{"compound": "Y3Cu4Al2", "space_group": "C2/m", "method": "DFT (r2SCAN)", "4d orbital population per Y atom (occupied states)": 2.2, "E_F-referenced center of mass of the occupied Y 4d partial DOS [eV]": -2.15, "3d orbital population per Cu atom (occupied states)": 9.7, "E_F-referenced center of mass of the occupied Cu 3d partial DOS [eV]": -3.30, "3p orbital population per Al atom (occupied states)": 2.6, "E_F-referenced center of mass of the occupied Al 3p partial DOS [eV]": -2.29}
{"compound": "Zn2PdO4", "space_group": "P4122", "method": "DFT (r2SCAN)", "⟨q_Bader⟩(Zn) [e]": 1.36, "⟨q_Bader⟩(Pd) [e]": 1.49, "⟨q_Bader⟩(O) [e]": -1.05}
{"compound": "MgPdAuGa", "space_group": "F-43m", "method": "DFT (r2SCAN)", "average volume of magnesium atoms by Bader partitioning [Å^3]": 5.3, "average volume of palladium atoms by Bader partitioning [Å^3]": 20.4, "average volume of gold atoms by Bader partitioning [Å^3]": 23.8, "average volume of gallium atoms by Bader partitioning [Å^3]": 13.8}
{"compound": "TiMnFeSn", "space_group": "F-43m", "method": "DFT (r2SCAN)", "absorption cross section per unit volume of a small sphere in water from 400 to 700 nm [μm²/μm³]": 14, "absorption cross section per unit volume of a small sphere in water from 700 to 1350 nm [μm²/μm³]": 4.7}